DFT results

Q: What does EAM (force field) give for FePtNi6 in Fm-3m (-1% biaxial strain in the (111) plane)?
A: The strain energy Es is 2.829 meV atom⁻¹ and the mean in-plane stress (negative in compression) is -4.195 GPa.

Task: estimate the EAM (force field) result for Ag2Cu2Al in R3m (+3.6% uniaxial strain along [0001], other dimensions held).
Answer: strain energy Es 8.747 meV atom⁻¹ and axial stress under uniaxial loading (tensile positive) 4.880 GPa

Q: What does PET-OMAD-S (machine-learned potential) give for In2Al8P5Sb5 in Cm (+4.5% uniaxial strain along [010], other dimensions held)?
A: The strain energy Es is 15.21 meV atom⁻¹ and the axial stress under uniaxial loading (tensile positive) is 4.190 GPa.

Q: What does r²SCAN give for Ag2PbO2 (silver plumbite) in C2/c (-1.5% biaxial strain in the (001) plane)?
A: The strain energy Es is 1.365 meV atom⁻¹ and the mean in-plane stress (negative in compression) is -0.698 GPa.

Q: What does PET-MAD-S 1.6 (machine-learned potential) give for ScTi3C4 in Cmmm (-1.5% biaxial strain in the (010) plane)?
A: The strain energy Es is 7.919 meV atom⁻¹ and the mean in-plane stress (negative in compression) is -8.211 GPa.

Task: estimate the PBE+D3(BJ) result for WSSe in P-3m1 (+2% biaxial strain in the (0001) plane, other dimensions held).
Answer: strain energy Es 11.54 meV atom⁻¹ and mean in-plane stress (negative in compression) 4.993 GPa

Task: estimate the MACE-MPA-0 (machine-learned potential) result for tetragonal LaC2 in I4/mmm (+1.6% uniaxial strain along [001]).
Answer: strain energy Es 4.493 meV atom⁻¹ and axial stress under uniaxial loading (tensile positive) 5.126 GPa

Q: What does GGA-PBEsol give for HfZrO4 (hafnium zirconate) in P2_1/m (-1% biaxial strain in the (001) plane)?
A: The strain energy Es is 2.339 meV atom⁻¹ and the mean in-plane stress (negative in compression) is -3.242 GPa.